Relaxed structures from a DFT study of interstitial H in amorphous In-Al oxide (In:Al = 2:1)

They can include metastable forms and reference structures, such as a clean host or a free molecule. Learned potentials proposed many of the starting structures, and made any amorphous part.

A periodic cell (Al20HIn40O90, charge +1), relaxed in r2SCAN:
151
Lattice="12.339 0 0 0 12.339 0 0 0 12.339" pbc="T T T"
O 8.636 2.663 0.052
O 9.105 12.111 0.213
H 3.91 1.414 0.338
Al 9.747 1.33 0.653
In 0.442 2.867 0.661
O 1.988 4.363 0.687
Al 5.289 12.053 0.853
O 6.474 1.039 0.997
O 12.305 11.007 1.002
O 11.152 3.973 1.397
O 2.883 6.914 1.403
O 7.571 8.156 1.388
Al 3.886 8.371 1.415
O 3.86 0.478 1.544
In 8.989 4.465 1.51
In 11.719 5.971 1.517
O 2.655 9.587 1.673
O 4.481 3.747 1.79
O 11.923 8.214 1.83
In 2.042 11.643 1.777
In 9.641 8.387 1.938
O 1.183 1.322 1.963
O 6.015 10.954 1.987
In 7.974 11.972 2.05
O 7.076 5.202 2.105
O 9.775 6.309 2.304
O 9.553 1.178 2.389
O 9.552 10.426 2.501
In 2.865 5.207 2.704
Al 5.832 4.248 2.841
O 4.919 8.165 2.798
In 3.996 1.996 2.986
O 0.808 5.763 3.026
In 6.73 7.193 3.017
In 1.293 8.447 3.005
In 11.435 11.236 2.954
O 1.068 10.663 3.535
O 9.016 3.874 3.639
O 5.893 2.697 3.7
O 4.909 5.467 3.735
O 2.672 3.434 3.969
O 2.968 0.53 4.086
In 1.112 1.7 4.066
In 10.205 2.237 4.098
O 12.035 3.221 4.096
O 2.746 7.303 4.129
In 5.66 10.864 4.052
O 7.634 11.85 4.126
O 9.758 8.151 4.233
O 6.952 9.119 4.218
O 11.629 0.519 4.253
Al 0.105 4.865 4.354
In 9.285 5.855 4.378
Al 4.177 8.29 4.384
O 3.778 9.974 4.593
In 8.8 10.163 4.557
O 11.181 5.848 5.044
O 7.404 6.51 4.966
O 0.494 8.404 5.031
O 10.88 10.363 5.106
O 5.252 0.196 5.399
Al 11.093 8.525 5.364
In 1.782 10.35 5.503
In 6.37 2.248 5.636
Al 3.464 0.722 5.787
O 1.067 5.005 5.82
In 5.342 5.632 5.769
O 4.98 7.686 5.821
In 1.993 6.938 6.04
O 1.803 1.606 6.133
In 6.982 8.386 6.214
O 10.313 1.754 6.26
In 2.531 3.554 6.303
O 6.694 4.187 6.323
In 11.256 12.173 6.253
O 4.324 2.242 6.45
O 8.528 9.748 6.627
O 3.496 5.428 6.733
O 5.926 10.247 6.666
O 7.492 0.871 6.754
Al 6.208 11.963 6.805
O 10.778 7.729 6.933
O 2.475 8.867 6.899
O 3.139 11.692 6.894
O 9.72 4.588 7.069
In 11.667 5.644 7.135
O 0.644 11.268 7.081
Al 10.377 2.972 7.534
In 7.869 5.274 7.651
In 4.164 9.887 7.668
O 11.999 3.601 7.907
O 0.993 6.867 7.889
O 7.1 7.189 7.899
O 10.505 11.189 7.982
Al 9.047 10.233 8.187
Al 1.957 11.864 8.315
O 5.599 0.031 8.412
In 4.466 1.91 8.547
O 2.808 3.408 8.595
Al 10.972 8.079 8.621
Al 1.768 8.463 8.59
In 7.8 1.23 8.802
O 6.274 2.829 8.828
In 3.211 5.504 8.945
O 0.053 9.093 8.896
O 9.528 2.395 8.993
O 5.4 5.403 9.033
Al 11.91 10.819 8.967
O 3.34 7.602 9.115
O 2.472 10.229 9.08
O 3.009 0.654 9.291
O 9.524 8.889 9.285
O 8.184 11.317 9.261
O 0.522 12.24 9.381
In 0.884 3.201 9.538
O 10.846 6.545 9.524
In 5.601 7.451 9.491
O 5.171 9.546 9.512
O 8.014 4.847 9.699
Al 6.358 4.222 9.909
O 1.313 5.322 10.059
In 6.248 11.304 10.207
Al 11.984 5.659 10.557
O 7.059 0.936 10.69
In 9.548 3.712 10.689
O 11.583 3.965 10.736
O 11.294 10.665 10.727
In 9.035 7.106 10.856
Al 2.698 0.834 10.993
O 7.018 7.491 11.028
O 3.845 5.621 11.082
In 3.369 9.925 11.053
O 1.322 1.96 11.15
In 9.235 10.521 11.22
O 1.74 8.587 11.335
O 6.098 3.572 11.529
In 0.027 12.304 11.539
O 4.696 11.519 11.607
O 7.261 10.169 11.708
O 3.932 1.853 11.755
In 2.129 6.49 11.83
O 2.091 11.739 11.825
Al 6.934 2.055 11.996
O 9.486 5.423 11.956
O 12.304 6.65 11.976
In 3.985 3.916 12.149
O 10.006 8.638 12.12
O 11.266 1.534 12.227
In 12.189 9.081 12.191
O 4.823 8.661 12.312
Al 6.62 8.665 12.319

A periodic cell (Al20HIn40O90, charge +1), relaxed in HSE06:
151
Lattice="12.339 0 0 0 12.339 0 0 0 12.339" pbc="T T T"
O 8.64 2.665 0.031
O 9.099 12.113 0.232
H 3.883 1.378 0.323
Al 9.738 1.337 0.657
In 0.443 2.848 0.687
O 1.993 4.315 0.712
Al 5.298 12.049 0.852
O 6.478 1.037 0.986
O 12.318 10.995 1.018
O 11.164 3.994 1.364
O 2.915 6.873 1.379
O 7.583 8.157 1.383
Al 3.882 8.348 1.415
O 3.868 0.467 1.547
In 9.002 4.486 1.499
In 11.742 5.975 1.536
O 2.661 9.57 1.7
O 4.5 3.723 1.787
O 11.942 8.213 1.846
In 2.055 11.635 1.772
In 9.652 8.404 1.95
O 1.184 1.298 1.968
O 6.036 10.979 2.004
O 7.084 5.199 2.118
In 7.981 11.992 2.072
O 9.794 6.329 2.286
O 9.53 1.208 2.391
O 9.575 10.434 2.519
In 2.861 5.173 2.678
Al 5.834 4.246 2.843
O 4.925 8.153 2.793
In 4.014 1.989 2.987
O 0.823 5.747 3.032
In 6.733 7.198 3.005
In 1.292 8.48 3.028
In 11.453 11.234 2.971
O 1.082 10.674 3.548
O 9.062 3.897 3.614
O 5.894 2.703 3.719
O 4.89 5.45 3.726
O 2.682 3.423 3.955
O 2.981 0.541 4.083
In 1.125 1.692 4.061
In 10.219 2.249 4.09
O 12.054 3.21 4.071
O 2.736 7.341 4.132
In 5.678 10.869 4.059
O 7.647 11.839 4.136
O 9.781 8.159 4.234
O 6.961 9.126 4.219
O 11.631 0.521 4.251
Al 0.117 4.849 4.353
In 9.299 5.872 4.351
Al 4.181 8.303 4.374
O 3.799 9.986 4.591
In 8.805 10.162 4.566
O 7.421 6.517 4.926
O 11.179 5.811 5.042
O 0.493 8.425 5.043
O 10.874 10.378 5.118
O 5.251 0.197 5.401
Al 11.097 8.549 5.38
In 1.803 10.35 5.51
In 6.343 2.266 5.659
In 5.333 5.64 5.744
Al 3.462 0.726 5.784
O 1.077 5.004 5.815
O 4.996 7.681 5.792
In 1.999 6.938 6.032
O 1.811 1.62 6.114
In 6.981 8.389 6.202
O 10.321 1.762 6.25
In 2.534 3.558 6.295
O 6.672 4.207 6.329
In 11.265 12.183 6.255
O 4.317 2.237 6.458
O 8.529 9.737 6.631
O 3.498 5.43 6.728
O 5.928 10.25 6.674
O 7.459 0.894 6.77
Al 6.194 11.969 6.812
O 10.783 7.726 6.934
O 2.505 8.866 6.896
O 3.14 11.697 6.896
O 9.714 4.597 7.09
In 11.666 5.641 7.116
O 0.657 11.288 7.053
Al 10.369 2.977 7.53
In 7.863 5.268 7.652
In 4.17 9.914 7.677
O 11.989 3.61 7.894
O 0.973 6.883 7.856
O 7.078 7.17 7.865
O 10.517 11.19 7.979
Al 9.055 10.238 8.185
Al 1.944 11.848 8.312
O 5.577 0.012 8.42
In 4.435 1.891 8.542
O 2.786 3.418 8.583
Al 10.982 8.082 8.62
Al 1.774 8.456 8.566
In 7.784 1.241 8.804
O 6.223 2.81 8.83
In 3.214 5.497 8.948
O 0.064 9.096 8.9
O 9.512 2.393 8.98
Al 11.89 10.807 9
O 5.387 5.417 9.061
O 3.313 7.583 9.136
O 2.485 10.221 9.079
O 2.982 0.656 9.282
O 9.542 8.906 9.284
O 8.186 11.32 9.256
O 0.524 12.206 9.396
In 0.865 3.244 9.532
In 5.628 7.451 9.476
O 5.173 9.527 9.506
O 10.834 6.581 9.562
O 7.98 4.799 9.675
Al 6.327 4.203 9.905
O 1.286 5.344 10.049
In 6.251 11.293 10.204
Al 11.966 5.67 10.573
O 7.06 0.925 10.683
In 9.522 3.727 10.668
O 11.545 3.983 10.701
O 11.283 10.668 10.749
In 9.063 7.148 10.895
Al 2.641 0.853 10.972
O 7.04 7.502 11.014
In 3.377 9.918 11.048
O 1.282 1.983 11.126
O 3.799 5.556 11.079
In 9.233 10.54 11.229
O 1.751 8.602 11.39
O 6.079 3.545 11.522
O 4.714 11.479 11.618
In 0.019 12.291 11.557
O 7.271 10.156 11.691
O 3.889 1.83 11.754
In 2.134 6.498 11.815
O 2.082 11.757 11.827
O 9.446 5.426 11.938
Al 6.939 2.046 11.987
O 12.318 6.64 11.997
O 10.023 8.66 12.142
In 3.974 3.882 12.162
In 12.203 9.085 12.224
O 11.275 1.511 12.264
O 4.829 8.649 12.319
Al 6.625 8.661 12.315

A periodic cell (Al20HIn40O90, charge +1), relaxed in r2SCAN:
151
Lattice="12.339 0 0 0 12.339 0 0 0 12.339" pbc="T T T"
O 8.652 2.642 0.148
O 9.082 12.087 0.219
Al 9.769 1.292 0.639
In 0.38 2.754 0.674
O 2.034 4.106 0.826
Al 5.152 12.175 0.794
O 12.279 10.96 0.901
O 6.389 1.098 1.011
O 2.943 6.898 1.283
O 3.655 0.565 1.355
O 11.146 3.933 1.408
O 7.598 8.242 1.384
Al 3.882 8.382 1.4
In 8.979 4.461 1.547
In 11.733 5.933 1.501
O 4.657 3.707 1.729
O 2.623 9.544 1.727
In 1.993 11.574 1.709
O 11.917 8.171 1.787
In 9.705 8.409 1.944
In 7.894 11.852 1.946
O 0.804 1.05 2.018
O 5.827 11.051 1.963
O 7.101 5.271 2.25
O 9.794 6.309 2.304
O 9.806 1.036 2.385
H 2.166 3.314 2.408
O 9.588 10.447 2.496
In 2.928 5.396 2.7
In 11.37 11.635 2.696
In 4.201 1.914 2.844
O 4.918 8.094 2.776
Al 5.844 4.267 2.9
O 0.831 5.727 3.001
In 6.807 7.29 3.027
In 1.182 8.57 3.034
O 2.506 3.282 3.344
O 0.979 10.744 3.523
O 9.05 3.849 3.652
O 5.915 2.724 3.798
O 4.775 5.345 3.827
O 7.614 11.869 4.017
O 3.103 0.632 4.084
In 1.126 1.575 4.073
O 12.098 3.153 4.073
O 2.709 7.34 4.071
In 5.63 10.936 4.067
In 10.242 2.234 4.15
O 9.764 8.14 4.237
O 6.941 9.187 4.198
Al 0.145 4.799 4.317
Al 4.155 8.317 4.344
O 11.61 0.509 4.376
In 9.308 5.872 4.37
In 8.825 10.216 4.538
O 3.763 9.999 4.562
O 7.415 6.55 4.962
O 11.207 5.73 5.051
O 0.469 8.415 5.052
O 10.816 10.345 5.234
Al 11.064 8.562 5.402
O 5.285 0.243 5.467
In 1.739 10.372 5.493
O 1.185 4.938 5.73
Al 3.516 0.78 5.83
In 6.324 2.298 5.778
In 5.345 5.655 5.824
O 4.957 7.695 5.773
In 2.028 6.912 6.008
O 1.836 1.641 6.086
In 6.957 8.421 6.185
O 10.326 1.77 6.331
O 6.749 4.251 6.33
In 11.195 12.143 6.304
O 4.31 2.268 6.621
In 2.46 3.524 6.621
O 8.466 9.792 6.619
O 5.893 10.274 6.678
O 7.524 0.874 6.788
O 3.51 5.419 6.814
O 10.748 7.671 6.926
O 2.483 8.844 6.867
O 3.094 11.702 6.855
Al 6.227 11.982 6.866
In 11.709 5.612 7.126
O 0.614 11.242 7.093
O 9.792 4.577 7.162
Al 10.459 2.963 7.612
In 7.934 5.31 7.665
In 4.125 9.933 7.653
O 1.003 6.83 7.836
O 7.061 7.198 7.854
O 12.118 3.56 7.957
O 10.463 11.161 8.017
Al 9.014 10.2 8.19
Al 1.928 11.866 8.317
O 5.625 0.068 8.465
Al 1.748 8.44 8.546
Al 10.938 8.037 8.614
O 2.8 3.4 8.713
In 7.838 1.267 8.828
O 6.373 2.893 8.84
In 4.501 1.925 8.859
O 0.028 9.047 8.86
Al 11.897 10.785 8.94
In 3.262 5.491 9.018
O 2.418 10.199 9.035
O 9.584 2.405 9.066
O 5.438 5.444 9.089
O 3.302 7.598 9.173
O 2.976 0.554 9.314
O 9.482 8.834 9.261
O 8.176 11.278 9.293
O 0.452 12.257 9.326
O 10.858 6.519 9.543
In 5.618 7.499 9.472
O 5.136 9.585 9.518
In 0.935 3.114 9.693
O 8.094 4.96 9.726
Al 6.438 4.28 9.948
O 1.324 5.312 10.06
In 6.253 11.347 10.225
Al 12.004 5.632 10.559
O 7.141 0.958 10.73
O 11.291 10.632 10.695
In 9.567 3.691 10.757
O 11.62 3.936 10.794
In 9.01 7.046 10.848
O 7.016 7.562 11.025
In 3.349 9.923 10.984
Al 3.002 0.727 11.107
O 4.207 2.028 11.078
O 3.827 5.534 11.128
In 9.23 10.504 11.194
O 1.46 1.833 11.289
O 1.719 8.606 11.322
In 0.111 12.293 11.446
O 4.605 11.687 11.504
O 6.267 3.687 11.582
In 2.163 6.561 11.727
O 7.228 10.253 11.77
O 2.118 11.627 11.788
Al 6.923 2.103 12.012
O 9.499 5.404 12.003
O 0.002 6.615 11.976
O 11.231 1.487 12.098
In 3.983 3.769 12.132
O 9.981 8.616 12.093
In 12.154 9.06 12.142
Al 6.615 8.717 12.324
O 4.812 8.755 12.309

A periodic cell (Al20HIn40O90, charge +1), relaxed in HSE06:
151
Lattice="12.339 0 0 0 12.339 0 0 0 12.339" pbc="T T T"
O 8.661 2.646 0.127
O 9.07 12.089 0.235
Al 9.761 1.295 0.64
In 0.378 2.731 0.712
Al 5.175 12.151 0.798
O 2.064 3.988 0.904
O 12.296 10.97 0.91
O 6.415 1.075 0.999
O 2.947 6.871 1.232
O 3.697 0.516 1.418
O 11.166 3.965 1.374
O 7.612 8.238 1.392
Al 3.875 8.359 1.391
In 9.001 4.48 1.537
In 11.762 5.95 1.501
O 4.704 3.647 1.715
In 2.014 11.572 1.716
O 11.929 8.181 1.806
O 2.641 9.538 1.754
O 0.813 1.033 2.033
In 9.715 8.425 1.966
O 5.878 11.049 1.976
In 7.912 11.877 1.98
O 7.114 5.26 2.253
O 9.82 6.325 2.29
O 9.806 1.049 2.387
H 2.21 3.311 2.41
O 9.615 10.46 2.517
In 2.917 5.391 2.668
In 11.389 11.656 2.695
O 4.918 8.069 2.763
In 4.205 1.907 2.865
Al 5.853 4.252 2.889
O 0.841 5.714 2.997
In 6.805 7.281 3.018
In 1.185 8.602 3.045
O 2.531 3.277 3.358
O 0.995 10.75 3.531
O 9.095 3.864 3.628
O 5.914 2.727 3.821
O 4.761 5.329 3.792
O 7.628 11.853 4.039
O 3.096 0.64 4.099
In 1.138 1.58 4.078
In 10.258 2.242 4.146
O 12.111 3.148 4.05
O 2.7 7.353 4.065
In 5.649 10.927 4.071
O 9.79 8.146 4.237
O 6.952 9.18 4.198
Al 0.16 4.788 4.312
In 9.329 5.882 4.346
Al 4.157 8.316 4.327
O 11.617 0.514 4.377
In 8.832 10.209 4.548
O 3.781 9.995 4.559
O 7.439 6.546 4.931
O 11.215 5.71 5.043
O 0.478 8.439 5.06
O 10.804 10.352 5.256
Al 11.073 8.579 5.414
O 5.279 0.237 5.464
In 1.761 10.366 5.494
O 1.199 4.934 5.722
O 4.977 7.677 5.734
Al 3.508 0.781 5.834
In 6.297 2.309 5.797
In 5.327 5.649 5.78
In 2.025 6.91 5.995
O 1.838 1.657 6.086
In 6.956 8.415 6.173
O 10.327 1.773 6.319
O 6.711 4.265 6.345
In 11.207 12.146 6.303
O 4.302 2.258 6.632
In 2.466 3.528 6.617
O 8.46 9.778 6.624
O 5.892 10.272 6.673
O 7.484 0.895 6.81
O 3.513 5.426 6.814
O 3.089 11.695 6.85
O 10.748 7.673 6.926
O 2.522 8.827 6.877
Al 6.21 11.983 6.868
In 11.701 5.61 7.105
O 0.623 11.248 7.065
O 9.777 4.589 7.158
Al 10.44 2.973 7.598
In 7.922 5.306 7.66
In 4.131 9.963 7.657
O 0.966 6.85 7.789
O 7.056 7.188 7.834
O 12.091 3.577 7.939
O 10.47 11.164 8.013
Al 9.018 10.207 8.186
Al 1.907 11.845 8.304
O 5.59 0.032 8.469
Al 1.742 8.433 8.527
Al 10.94 8.04 8.612
O 2.776 3.409 8.701
In 7.821 1.284 8.831
O 6.319 2.881 8.837
In 4.476 1.905 8.857
O 0.032 9.048 8.872
O 9.561 2.413 9.048
In 3.268 5.477 9.02
O 2.433 10.195 9.032
Al 11.871 10.769 8.971
O 5.425 5.471 9.128
O 2.94 0.562 9.284
O 3.188 7.561 9.291
O 9.495 8.853 9.262
O 8.177 11.283 9.286
O 0.451 12.214 9.337
In 5.678 7.5 9.477
O 5.136 9.538 9.497
O 10.837 6.556 9.583
In 0.902 3.179 9.676
O 8.06 4.915 9.699
Al 6.411 4.263 9.945
O 1.29 5.337 10.035
In 6.259 11.33 10.218
Al 11.988 5.653 10.578
O 7.132 0.95 10.715
In 9.539 3.716 10.734
O 11.273 10.64 10.717
O 11.577 3.964 10.762
In 9.048 7.094 10.893
O 7.047 7.554 11.037
In 3.354 9.954 10.984
Al 2.904 0.786 11.055
O 4.161 2.009 11.072
O 3.762 5.455 11.129
O 1.402 1.873 11.244
In 9.226 10.523 11.2
O 1.72 8.695 11.405
O 4.642 11.619 11.521
In 0.1 12.29 11.45
O 6.248 3.653 11.569
In 2.201 6.663 11.624
O 7.243 10.222 11.735
O 2.121 11.686 11.795
Al 6.933 2.088 12.006
O 9.467 5.411 11.988
O 0.038 6.63 11.983
O 11.241 1.469 12.133
O 9.995 8.643 12.12
In 3.965 3.731 12.155
In 12.15 9.081 12.182
O 4.82 8.732 12.31
Al 6.623 8.709 12.333

A periodic cell (Al20HIn40O90, charge -1), relaxed in r2SCAN:
151
Lattice="12.339 0 0 0 12.339 0 0 0 12.339" pbc="T T T"
O 8.679 2.655 0.025
O 4.787 8.73 0
Al 6.591 8.722 0.013
O 9.1 12.085 0.172
Al 9.778 1.303 0.55
In 0.424 2.756 0.676
O 2.01 4.178 0.766
Al 5.162 12.237 0.829
O 6.457 1.108 0.979
O 12.304 10.969 0.954
O 2.978 6.791 1.345
O 11.136 3.914 1.399
In 8.94 4.521 1.413
O 7.58 8.248 1.409
Al 3.834 8.324 1.414
O 3.716 0.612 1.506
In 11.725 5.919 1.531
O 4.548 3.643 1.791
O 11.913 8.161 1.814
O 2.603 9.525 1.752
In 2.039 11.61 1.805
O 5.871 11.07 1.941
In 7.922 11.886 1.925
O 7.034 5.289 2.023
In 9.688 8.436 1.961
O 0.809 1.086 2.052
O 9.782 1.066 2.295
O 9.771 6.33 2.266
O 9.592 10.478 2.509
In 2.871 5.101 2.655
Al 5.873 4.258 2.799
O 4.912 8.174 2.775
In 11.392 11.638 2.774
O 0.83 5.735 3.019
In 6.729 7.235 2.992
In 4.159 1.955 3.107
In 1.186 8.532 3.063
O 8.914 3.914 3.486
O 0.966 10.748 3.557
O 4.892 5.433 3.697
O 6.073 2.763 3.766
In 10.257 2.359 3.9
O 12.114 3.218 4.029
O 2.72 3.366 3.97
In 5.62 10.918 4.02
O 7.64 11.939 4.005
O 2.978 0.528 4.097
In 1.116 1.636 4.111
O 2.693 7.333 4.096
O 9.793 8.166 4.239
O 6.952 9.216 4.186
In 9.3 5.9 4.337
Al 4.139 8.288 4.342
O 11.51 0.608 4.423
Al 0.156 4.848 4.361
O 3.75 9.965 4.574
In 8.813 10.262 4.558
O 7.406 6.544 4.904
O 11.163 5.716 5.051
O 0.471 8.435 5.076
O 10.828 10.399 5.21
O 5.194 0.165 5.345
In 7.321 2.427 5.412
Al 11.069 8.61 5.424
In 1.784 10.333 5.506
In 5.355 5.559 5.719
O 4.977 7.636 5.732
Al 3.474 0.725 5.835
O 9.428 2.494 5.85
O 1.121 4.97 5.815
In 2.066 6.889 6.029
O 1.746 1.538 6.136
In 6.912 8.429 6.162
In 2.572 3.478 6.334
O 6.782 4.231 6.354
In 11.287 12.104 6.388
O 4.253 2.167 6.605
O 8.507 9.682 6.601
O 7.511 0.793 6.73
O 3.545 5.394 6.742
O 5.914 10.301 6.717
Al 6.11 12.062 6.782
O 10.817 7.72 6.949
O 2.53 8.811 6.909
O 3.105 11.647 6.887
O 0.652 11.093 7.147
In 11.706 5.625 7.158
H 11.062 1.253 7.289
O 9.726 4.805 7.257
Al 10.223 3.044 7.386
In 7.834 5.398 7.707
In 4.153 9.923 7.692
O 11.913 3.551 7.848
O 1.064 6.804 7.869
O 7.019 7.297 7.9
O 10.508 10.898 8.03
Al 8.986 10.091 8.2
Al 1.927 11.806 8.33
O 5.635 0.103 8.451
O 2.69 3.404 8.568
Al 1.786 8.399 8.581
In 4.412 1.959 8.728
Al 10.96 8.016 8.65
In 7.682 1.296 8.753
O 9.393 2.484 8.883
O 6.275 2.912 8.901
In 3.2 5.444 8.966
O 0.074 8.962 8.987
Al 11.928 10.691 8.994
O 5.403 5.452 9.056
O 2.436 10.158 9.093
O 3.321 7.55 9.204
O 2.97 0.523 9.292
O 9.451 8.725 9.304
O 8.175 11.184 9.303
O 0.464 12.175 9.361
In 0.835 3.086 9.531
O 10.883 6.493 9.547
In 5.561 7.491 9.514
O 5.123 9.593 9.568
O 7.997 5.004 9.763
Al 6.354 4.296 9.979
O 1.294 5.265 10.076
In 6.252 11.349 10.229
In 9.522 3.72 10.6
Al 11.98 5.592 10.588
O 7.17 0.936 10.7
O 11.57 3.888 10.717
O 11.309 10.587 10.747
In 8.985 7.078 10.829
O 4.193 2.018 11.041
Al 2.963 0.762 11.053
O 3.824 5.458 11.096
O 6.975 7.547 11.063
In 3.351 9.933 11.056
O 1.442 1.868 11.216
In 9.224 10.485 11.182
O 1.767 8.558 11.433
O 4.626 11.693 11.55
In 0.127 12.263 11.483
O 6.237 3.681 11.62
In 2.164 6.449 11.792
O 7.225 10.239 11.78
O 2.147 11.68 11.847
O 9.552 5.418 11.918
Al 6.946 2.097 11.962
O 0.002 6.572 12.005
O 11.278 1.479 12.089
In 3.966 3.71 12.142
O 9.977 8.614 12.121
In 12.178 9.047 12.185

A periodic cell (Al20HIn40O90, charge -1), relaxed in HSE06:
151
Lattice="12.339 0 0 0 12.339 0 0 0 12.339" pbc="T T T"
O 8.685 2.662 0.007
Al 6.597 8.704 0.016
O 9.09 12.09 0.194
Al 9.766 1.311 0.56
In 0.417 2.737 0.705
O 2.042 4.055 0.826
Al 5.188 12.207 0.837
O 6.474 1.093 0.973
O 12.326 10.974 0.959
O 11.165 3.956 1.349
O 2.967 6.766 1.305
In 8.971 4.548 1.405
O 7.594 8.236 1.411
Al 3.827 8.298 1.406
In 11.768 5.939 1.537
O 3.759 0.565 1.559
O 4.583 3.613 1.79
O 11.938 8.172 1.824
O 2.625 9.526 1.763
In 2.062 11.615 1.806
O 7.054 5.281 2.038
In 9.7 8.45 1.969
O 5.926 11.072 1.965
In 7.943 11.91 1.965
O 0.819 1.069 2.066
O 9.811 6.354 2.247
O 9.763 1.089 2.306
O 9.624 10.487 2.525
In 2.87 5.066 2.62
Al 5.886 4.251 2.802
O 4.912 8.144 2.76
In 11.417 11.645 2.779
O 0.851 5.707 3.018
In 6.733 7.231 2.984
In 4.164 1.956 3.116
In 1.197 8.571 3.069
O 8.978 3.944 3.454
O 0.988 10.757 3.56
O 4.88 5.412 3.686
O 6.083 2.767 3.788
In 10.248 2.357 3.923
O 12.111 3.205 4.011
O 2.732 3.364 3.971
In 5.643 10.919 4.03
O 7.662 11.917 4.033
O 2.977 0.549 4.108
In 1.117 1.634 4.12
O 2.683 7.369 4.097
O 9.817 8.172 4.237
O 6.957 9.213 4.191
In 9.322 5.916 4.307
Al 4.145 8.294 4.325
O 11.509 0.605 4.423
Al 0.167 4.828 4.356
O 3.771 9.97 4.566
In 8.822 10.246 4.568
O 7.431 6.547 4.872
O 11.171 5.697 5.041
O 0.481 8.462 5.077
O 10.819 10.401 5.224
O 5.191 0.159 5.346
Al 11.082 8.623 5.43
In 7.281 2.454 5.458
In 1.812 10.322 5.506
In 5.342 5.567 5.694
O 4.993 7.627 5.698
Al 3.468 0.73 5.836
O 9.389 2.526 5.848
O 1.13 4.965 5.806
In 2.071 6.886 6.016
O 1.749 1.555 6.133
In 6.907 8.431 6.157
In 2.583 3.482 6.319
O 6.759 4.265 6.371
In 11.297 12.086 6.395
O 4.251 2.163 6.609
O 8.5 9.67 6.611
O 3.548 5.401 6.738
O 5.912 10.304 6.718
O 7.471 0.826 6.753
Al 6.095 12.064 6.79
O 10.826 7.722 6.945
O 2.57 8.797 6.917
O 3.106 11.644 6.881
In 11.702 5.629 7.13
O 0.667 11.09 7.116
H 11.016 1.228 7.271
O 9.711 4.837 7.263
Al 10.185 3.078 7.381
In 7.827 5.417 7.714
In 4.16 9.949 7.7
O 11.882 3.56 7.815
O 1.04 6.824 7.827
O 6.982 7.289 7.883
O 10.521 10.865 8.035
Al 8.993 10.075 8.206
Al 1.909 11.783 8.315
O 5.617 0.079 8.464
O 2.667 3.413 8.55
Al 10.973 8.011 8.645
Al 1.792 8.392 8.566
In 4.385 1.941 8.718
In 7.652 1.324 8.76
O 9.363 2.5 8.87
O 6.219 2.903 8.9
In 3.205 5.426 8.966
O 0.087 8.953 9.003
Al 11.911 10.665 9.031
O 5.38 5.467 9.092
O 2.453 10.154 9.091
O 2.928 0.539 9.255
O 3.263 7.515 9.278
O 9.46 8.71 9.303
O 8.188 11.162 9.316
O 0.462 12.129 9.372
In 0.798 3.15 9.496
In 5.572 7.491 9.524
O 10.875 6.514 9.573
O 5.123 9.565 9.553
O 7.961 4.967 9.744
Al 6.324 4.281 9.98
O 1.269 5.287 10.052
In 6.268 11.326 10.23
In 9.495 3.744 10.585
Al 11.968 5.605 10.603
O 7.169 0.926 10.691
O 11.53 3.91 10.677
O 11.296 10.585 10.772
In 9.011 7.124 10.855
Al 2.834 0.841 10.989
O 4.133 1.996 11.038
O 3.77 5.394 11.1
O 6.991 7.535 11.062
In 3.365 9.967 11.059
O 1.361 1.913 11.156
In 9.22 10.502 11.199
O 1.774 8.627 11.477
In 0.109 12.255 11.489
O 6.213 3.644 11.609
O 4.687 11.596 11.585
In 2.197 6.54 11.708
O 7.244 10.202 11.762
O 2.152 11.749 11.841
O 9.52 5.432 11.898
Al 6.957 2.082 11.961
O 0.041 6.58 12.009
O 11.282 1.459 12.132
O 9.995 8.634 12.14
In 3.953 3.676 12.16
In 12.182 9.063 12.214
O 4.792 8.693 12.335
